First-principles data

Compound  Case  Functional  Result
the first intermediate in the aqueous cleavage of the Si-O bond of Si(OH)3-OB(OH)3⁻ (a cluster model of borosilicate glass) by two HF  3 further explicit waters, etchant at 1 mol/L, its parts already together, associative path; at this point: adduct  B3LYP-D4/C-PCM  Si–O distance to the leaving group 1.643 angstrom; new Si–F bond length 1.869 angstrom; new bond–leaving group bond angle 90 degrees
the third transition state in the aqueous cleavage of the Si-O bond of SiF3-OSi(OH)3 (a cluster model of SiO2) by HF  2 further explicit waters, etchant at 1 mol/L, associative path; at this point: Si-O breaks and H transfer  B3LYP-D4/C-PCM  Si–O distance to the leaving group 2.619 angstrom; magnitude of the imaginary vibrational frequency 68 cm-1
fourth transition state in the aqueous cleavage of the Si-O bond of Si(OSiH$_3$)(OH)$_2$-OH (a cluster model of SiO$_2$) by water  3 further explicit waters, in pure water, associative path; at this point: Si-O breaks  B3LYP-D4/C-PCM  Si–O distance to the leaving group 2.257 angstrom; magnitude of the imaginary vibrational frequency 128 cm-1
TS2 for Si–O bond cleavage in Si(OSiH$_3$)(OH)$_2$-OSiH$_3$ (SiO$_2$ cluster model) by aqueous HF$_2$⁻  6 further explicit waters, etchant at 1 mol/L, associative path; at this point: H transfer  B3LYP-D4/C-PCM  Si–O distance to the leaving group 1.880 angstrom; magnitude of the imaginary vibrational frequency 74 cm-1
second transition state in the aqueous cleavage of the Si-O bond of Si(OH)3-OSi(NH2)3 (a cluster model of silicon oxynitride) by water  3 further explicit waters, in pure water, associative path; at this point: 2 H transfers  B3LYP-D4/C-PCM  Si–O distance to the leaving group 1.674 angstrom; magnitude of the imaginary vibrational frequency 519 cm-1